Calculated properties

1. trigonal ZrSi₅C₆ (P3m1): LDA theoretical minimum direct band gap 0.679 eV
2. CoAgAl (P3m1), +0.8% biaxial strain in the (0001) plane: CHGNet 0.3.0 (machine-learned potential) elastic strain energy 1.185 meV atom⁻¹, average in-plane stress (tensile positive) 1.718 GPa